Computed values

Q: What does r²SCAN+rVV10 give for ZrMoO5 in Pnma, No. 62?
A: The total magnetic moment per atom is 0.00 μB/atom.